First-principles data

Crystal & Space group & Case & Theory & Result \\
\hline
ZnAsS$_3$ & C2/m & lattice fixed to that of ZnPS$_3$ & TASK & theoretical energy gap 2.3 eV \\
InAg$_4$Sn intermetallic & C2/m & - & WC & average DOS within approximately ±0.2 eV of the Fermi level 0.290 states/eV per atom \\
CdHfN2 & R-3m & +1.6% biaxial strain in the (0001) plane, other dimensions held & HSE12 & theoretical smallest direct gap 3.555 eV; strain energy 10.41 meV per atom; average of the two in-plane principal stresses (tension taken as positive) 8.297 GPa \\
SnSi$_6$C & Pm & -2.25% equibiaxial strain in (100), other strain components zero & PET-OMat-S (machine-learned potential) & lowest zone-centre optic mode frequency (negative when imaginary) 58.52 1/cm \\